Simulation summary

Task: estimate the r2SCAN meta-GGA result for HfNb2N3 (P-6m2, #187).
Answer: phonon-limited resistivity at 300 K 45.4 μΩ cm

Q: What does DFT (PBEsol) give for In3GaGe4O14 (R-3m, #166)?
A: The hole mass (harmonic mean over directions) is 2.191 m_e, the shear modulus (Hill average) is 83.49 GPa, the Young's modulus (Hill average) is 221.6 GPa, the highest zone-centre vibration of the computed cell is 806.4 cm⁻¹, the Poisson's ratio (Hill average) is 0.327 and the longitudinal speed of sound in a polycrystal is 6.926 km/s.

Task: estimate the OFR2 result for WC-type tantalum carbide (P-6m2, #187).
Answer: calculated band gap 0.00 eV

Q: What does DFT (PBEsol) give for face-centered cubic gold (under uniaxial strain of +1.5% in the [001] direction)?
A: The resistivity times mean free path, ρλ (in the basal plane) is 8.392 10⁻¹⁶ Ω m² and the resistivity times mean free path, ρλ (along c) is 8.328 10⁻¹⁶ Ω m².

Q: What does r2SCAN meta-GGA give for MgCd3S4 (I-42m)?
A: The highest zone-centre vibration of the computed cell is 340.1 cm⁻¹.

Q: What does DFT (PBEsol) give for AlB3SbAs3 (Pm)?
A: The lowest optical phonon at the zone centre (negative if imaginary) is 66.44 cm⁻¹.

Task: estimate the WC result for ZrRuAl2 (F-43m, #216) (remark: doubtful: the gap is so narrow that the bands may be inverted).
Answer: mean electron mass 0.27 m_e

Q: What does rVV10 give for YZnNS (R-3m, #166)?
A: The energy of formation is -0.97 eV/atom.

Task: estimate the r2SCAN+SOC result for zirconium molybdate (Pmn21, #31) (under uniaxial strain of -1% in the [001] direction) (remark: doubtful: the cell isn't fully relaxed).
Answer: energy relative to the unstrained cell 0.538 meV/atom and uniaxial stress, positive in tension -0.899 GPa

Q: What does PET-OMAD-S (machine-learned potential) give for BeHgZnTe3 (Imm2, #44)?
A: The volume is 27.9 Å³/atom.

Task: estimate the r2SCAN meta-GGA result for YRhS (F-43m, #216).
Answer: energy of formation -1.15 eV/atom

Q: What does PET-OMat-S (machine-learned potential) give for HfTiMoZn (P4mm, #99) (remark: without LO-TO splitting)?
A: The top optical phonon is 263 cm-1.

Task: estimate the HSE06 hybrid DFT result for IrRh (R-3m, #166) (remark: doubtful: it includes the strain energy of another functional's geometry).
Answer: energy of formation -0.02 eV/atom

Task: estimate the r2SCAN+SOC result for RuCu4 (I4/mmm, #139).
Answer: volume 12.0 Å³/atom

Task: estimate the PET-OMat-S (machine-learned potential) result for YCu4Ga2 (I4/mmm, #139).
Answer: volume 15.0 Å³/atom

Task: estimate the r2SCAN meta-GGA result for Ba2AgAs (R3m).
Answer: energy of formation -0.83 eV/atom

Task: estimate the r2SCAN meta-GGA result for SrCaNI (P-3m1, #164) (remark: doubtful).
Answer: hole mass (harmonic mean over directions) 4.481 m_e

Task: estimate the r2SCAN meta-GGA result for Ag2CdSiS4 (Pmn21) (-2.4% biaxial strain in the (010) plane).
Answer: static permittivity 8.7

Task: estimate the RS-DDH result for strontium hexafluoroplumbate (R-3m, #166) (lattice parameters set to SrGeF6 values).
Answer: calculated smallest direct gap 7.887 eV

Task: estimate the SG4 result for Ba3SnS4 (Pmm2) (at 8 GPa) (remark: doubtful).
Answer: mean electronic relative permittivity 8.127 and long-wavelength refractive index (mean over directions) 2.851

Q: What does PBE0 give for BeNa2I3Br (Cm, #8)?
A: The calculated smallest direct gap is 5.609 eV.

Q: What does PET-OMat-S (machine-learned potential) give for RuAu5 (Cmmm, #65)?
A: The energy of formation is 0.24 eV/atom.

Q: What does DFT (PBEsol) give for CdSiPBi (I212121, #24)?
A: The elastic Debye temperature is 214.3 K.

Task: estimate the DFT (PBEsol) result for Ag2HgCl2Br2 (C2, #5) (+1.12% shear, axes [001] and [010]).
Answer: calculated band gap 1.12 eV